Calculated properties

Crystal & Case & Functional & VBM depth below vacuum [eV] \\
\hline
anti-Ruddlesden–Popper Ca4Bi2O & (001) face & r2SCAN+rVV10 & 3.75 \\